First-principles data

Within r2SCAN + harmonic transition-state theory, S migration by the interstitial mechanism in WN in Pm-3m (at rest S takes a site of N and pushes that atom out, under 1 bar of S2, as if the solution stayed dilute and no compound formed) (remark: not checked against measurements; the lowest interstitial has a host atom off its site, which may take a high barrier to reach; in the undisturbed crystal it would dissolve less, bind to vacancies more strongly and perhaps move faster; one saddle of the network is mostly a move of host atoms, with an assumed prefactor; a lower path may have been missed) is found to have a log10 permeability in atoms/(m·s) at 100 °C of -78.1, a log10 permeability in atoms/(m·s) at 400 °C of -35.6 and a log10 permeability in atoms/(m·s) at 800 °C of -15.8.
Within r2SCAN, a Si vacancy near the relaxed Si0.5Ge0.5(001)/SiO2 interface (Si0.5Ge0.5 side, 8.9 Å from interface 2, Ge_2Si_2 site, EF at Si0.5Ge0.5 VBM, Si chemical potential from Si) (remark: one site in one model; not checked against measurements) is found to have a ΔHf (q = +1) of 3.81 eV, a ΔHf (q = 0) of 3.60 eV, a ΔHf (q = -2) of 4.04 eV and a ΔHf (q = -4) of 5.67 eV.
W substituting for Hf next to H at an interstitial site in baddeleyite-type HfO2 (charge -1, spin 1, about C1 symmetry, nucleus: O with 2 Hf at 2.04 to 2.06 Å and 1 W at 2.18 Å, 2.18 Å from the atom with the most spin) was studied in PBEsol on HSE06 geometries (remark: the sign means little, as η is near 1), where its ¹⁷O quadrupolar coupling constant CQ equals 1.51 MHz.
B substituting for As in ordered AlSb0.5As0.5 in P-4m2 (ordered alloy) was studied in r2SCAN+rVV10, where its unpaired electron count at charge 0 equals 0.0, its unpaired electron count at charge -1 equals 1 and its unpaired electron count at charge -2 equals 0.0.
Within PBE0-D3(BJ) on r2SCAN+rVV10 geometries, the reaction La-O + NH3 → La-NH2 + H-O of one molecule with one La-O bond in amorphous phase of La2Si2O7 (reaction at the bond whose TS lies lowest of those examined) (remark: barely checked against measurements; a learned potential made the glass; probably about 0.2 eV too low, to judge by coupled cluster on molecules; the search is unsure in glasses with a metal; the attacked bond doesn't fully break) is found to have an ETS − E(lowest state of the molecule beside the bond) of 1.11 eV.
Be substituting for Si next to vanadium substituting for Si in 4H-SiC (4H, Q = 0, total spin S = 1/2, one h and one k Si site, approximate C1 site symmetry) was studied in DD-PBE0 on HSE06 geometries, where its net unpaired spin on all beryllium atoms combined equals 0.06 electrons, its net unpaired spin on all carbon atoms combined equals 0.88 electrons, its net unpaired spin on all silicon atoms combined equals 0.05 electrons and its net unpaired spin on all vanadium atoms combined equals 0.01 electrons.
Cl on O's site next to Hf on Al's site in α-Al2O3 in R-3c (in its lowest form at each charge) was studied in DD-r2SCAN (remark: not checked against measurements), where its V_rel (q = +1, EF = VBM) equals 21.9 Å3 and its trace of the relaxation volume tensor for q = +1, EF at the CBM equals 29.9 Å3.
A Cl atom (bonded to Ge of the surface; accepting an H bond from O) of reacted HCl (split into Cl (on Ge) and H2O (with OH from the slab, with no bond to the surface)) on Ge(100)-(2×1), with one OH and one H on each dimer, and every OH on the same side of the row (coverage 0.78 per nm²) was studied in HSE06 ΔSCF on r2SCAN+rVV10 geometries (remark: other products may be lower), where its Cl 2p3/2 core ionization energy (relative to the vacuum level of the surface with no adsorbate, calibrated using one experimental peak) equals 203.56 eV.
Antisite As on the Ga sublattice next to B substituting for Ga in GaAs (gallium arsenide) (charge +1, spin 1/2, about Cs symmetry, nucleus: As with 1 B at 2.13 Å, 2 Ga at 2.51 Å and 1 As at 2.65 Å, with the most spin) was studied in r2SCAN on HSE06 geometries, where its ⁷⁵As nuclear quadrupole coupling constant equals 95.2 MHz and its spin density integrated over the atom's Voronoi cell equals 0.264 electrons.
gaseous VPhCl3 (name: trichloro(phenyl)vanadium) was studied in r2SCAN-D4//ωB97X-D3(BJ) (remark: not checked against measurements), where its IE_v equals 7.96 eV, its AIE equals 7.85 eV, its EA (vertical) equals 2.69 eV, its EA (adiabatic) equals 3.10 eV and its VDE (anion) equals 3.39 eV.
an O vacancy near the interface of HfO2/SiO2 on the Si(110) substrate (0.4 Å into the amorphous SiO2 from interface 3, the second interface of SiO2 with HfO2, total charge 0, reaction: Si-Si + H2 → Si-H + H-Si) was studied in HSE06 + transition-state theory with a kT/h prefactor (remark: one path at one site in one model; not checked against measurements), where its base-10 logarithm of the reverse rate constant (s⁻¹) including zero-point energy at 125 °C equals -17.3 and its base-10 logarithm of the reverse rate constant (s⁻¹) including zero-point energy at 400 °C equals -4.7.
Within r2SCAN on HSE06 geometries, interstitial Rh in wurtzite GaN in P63mc (charge +2, spin 1/2, about Cs symmetry, nucleus: N with 4 Ga at 1.95 to 2.02 Å and 1 Rh at 2.41 Å, 2.41 Å from the atom with the most spin) is found to have an e²Qq/h (¹⁴N) of -0.68 MHz and a spin density integrated over the atom's Voronoi cell of 0.142 electrons.
the reaction Rh(cod)(Cp)* → Rh(cyclo[CCH2CH2CHCHCH2CH2CH])(Cp)* + H* on Rh(211) precovered with 1.1 (Cp) per nm² (1.78 nm² cell, cod: 1,5-cyclooctadiene) was studied in harmonic transition-state theory on optB88-vdW//rev-vdW-DF2 (remark: the same calculation in rev-vdW-DF2 missed its lab check on clean surfaces' barriers; an adsorbate's ring lies on the surface, and has nearly left its metal; may be too fast, as any rise to the separated fragments isn't counted), where its log₁₀ of the forward rate constant kf (s⁻¹) at 200 °C equals 5.0, its log₁₀ of the forward rate constant kf (s⁻¹) at 300 °C equals 6.4 and its log₁₀ of the forward rate constant kf (s⁻¹) at 400 °C equals 7.4.
The reaction Sr(CO)* + 2 F* → Sr vacancy + SrF2(CO)(g) at a top Sr atom (originally bonded to 7 F) on SrF2 surface with (111) orientation (in-plane supercell area: 1.29 nm2) was studied in rev-vdW-DF2//r2SCAN+rVV10 (remark: not checked against measurements), where its E_des(etch product) equals 6.10 eV.
GaSb (F-43m) with a substitutional selenium concentration of 1.1×10²¹ cm⁻³ (6.25% of the antimony sublattice) (periodic impurities in the neutral charge state, lattice vectors from r2SCAN+rVV10 before doping) was studied in r2SCAN (remark: rough, as the carriers share unlike valleys), where its average linear lattice expansion if the cell were free to relax equals -0.008 % and its linear lattice strain per unit dopant concentration equals -0.07 Å3.
the reaction Mo(N(CH3)2)4* → Mo(CH3NCH2)(N(CH3)2)3* + H* on Mo(321) precovered with 6.6 CO per nm² (1.67 nm² cell) was studied in r2SCAN+rVV10//rev-vdW-DF2 (remark: the same calculation in rev-vdW-DF2 missed its lab check on clean surfaces' barriers), where its ETS − E(gas-phase reactant) equals -2.42 eV and its coverage-induced shift of the transition-state energy from its clean-surface value, both relative to the gas phase equals 1.85 eV.
An O atom (bonded to 2 Ga and 1 Zn; 2.85 Å from the defect) at interstitial H (charge -1; as H on metal; nearest metals Zn at 1.7 Å, Zn at 1.7 Å, Ga at 2.5 Å, Ga at 3.1 Å and Ga at 3.3 Å) in amorphous Ga-Zn oxide (Ga:Zn = 2:1) was studied in HSE06 on r2SCAN geometries (remark: such values missed their lab check; a learned potential made the glass; usually not the lowest form at this charge; includes a lasting rearrangement of the glass), where its electric quadrupole coupling constant C_Q of the O-17 nucleus equals 5.86 MHz.
Within G0W0@r2SCAN + r2SCAN relaxation energies, Rh substituting for Al in rhombohedral LaAlO3 in R-3c (remark: less sure for a partly filled d or f shell; r2SCAN misplaces the host's 4f levels; the host's gap may be too narrow; not converged with the cell's size; not checked against measurements) is found to have a (+/0) CTL above the VBM of 1.82 eV and an acceptor ionization energy (0/-) of 4.80 eV.
Sb on Al's site at the intrinsic stacking fault on (111) in AlN in F-43m (charge 0) was studied in r2SCAN (VASP), where its relaxation volume far from the fault equals 10.3 Å3.
Ru diffusion along the coincidence interface of Mo(001) with TiN(001) (surface cell ratio 8:9, misorientation 45°, ε1 = -0.7% and ε2 = -0.7% in TiN) was studied in RPBE (remark: the same calculation in r2SCAN missed its lab check; an idealized interface), where its Arrhenius activation energy for diffusion along [010], including any point-defect formation term equals 3.13 eV, its Arrhenius activation energy for diffusion along [-100], including any point-defect formation term equals 3.13 eV, its activation energy in the easiest direction minus the bulk value equals -0.37 eV and its activation energy in the easiest direction minus the bulk value, plus the segregation energy equals -2.20 eV.
the reaction Ni(tmeda)Cl2(g) + 1/3 (CH3)2NNH2(g) → Ni(s) + tmeda(g) + 2/3 HCN(g) + 2 HCl(g) (tmeda: tetramethylethylenediamine) was studied in ωB97M(2) with measured sublimation enthalpies (remark: the same calculation in ωB97M-V missed its lab check), where its enthalpy change of the reaction at 298 K equals 2.12 eV.
Within ωB97M-V/SMD//B3LYP-D4, the aqueous-phase oxidation of Ge(OH)F2-SiH3 (a model cluster for SiGe) with H2O2 at the Ge-Si bond (stepwise oxidation mechanism, 3 additional explicit waters, etchant concentration 1 mol/L) (remark: this method missed its lab check; in ωB97M-V/SMD it lies below a neighboring minimum, so is no barrier from that side) is found to have a ΔG of TS2 vs. separated reactants (H transfer, 25 °C) of -36.3 kJ/mol.
Within HISS, an As DB (AsGaIn back-bonded) near Al2O3/In0.5Ga0.5As(001) with As termination (1.3 Å into the In0.5Ga0.5As from interface 1, the upper As-terminated (001) face of In0.5Ga0.5As against Al2O3, total charge -1, reaction: As-H → bare As + H in a nearby bond) (remark: one path at one site in one model; the bonds that change differ from those named; an end point may not be fully relaxed; may include a change elsewhere in the stack; more than one step, with one saddle converged; the path dips below its end; not checked against measurements) is found to have a backward barrier of 0.62 eV.
An O atom (bonded to 1 H at 0.96 Å, 1 Si at 1.68 Å and 1 In at 2.39 Å; bonded to the added H; 2.0 Å into the amorphous SiO2 from the interface) at interstitial H (charge +1; 2.8 Å into the amorphous SiO2 from the interface) in a stack of amorphous SiO2 on amorphous InGaZnO4 (model 2) was studied in HSE06 ΔSCF (remark: atoms' shifts narrowly missed their lab check; one small model of the interface), where its change in the same atom's O 1s binding energy on introducing the defect equals 3.95 eV.